Simulation summary

compound & system & method & remark & mean energy of the Sb p level in the conduction band (above the valence band edge) [eV] & bottom of the Sb p level in the conduction band (above the valence band edge) [eV] & top of the Sb p level in the conduction band (above the valence band edge) [eV] & filling of the Sb p level in the conduction band [%] & share on Sb of the Sb p level in the conduction band [%] \\
\hline
InGaZnO4 (R3m) with Sb on 25% of the Ga sites (3.1×10²¹ cm⁻³) & crystal with Ga and Zn in separate layers, periodic array of neutral dopants, at the undoped r2SCAN lattice, no spin-orbit coupling & r2SCAN & not checked against measurements & 4.68 & 3.92 & 5.25 & 0.0 & 39 \\
InGaZnO4 (R3m) with Sb on 6.25% of the Ga sites (7.7×10²⁰ cm⁻³) & crystal with Ga and Zn in separate layers, periodic array of neutral dopants, at the undoped r2SCAN lattice, no spin-orbit coupling & LAK on r2SCAN geometries & not checked against measurements & 4.94 & 4.84 & 5.07 & 0.0 & 31 \\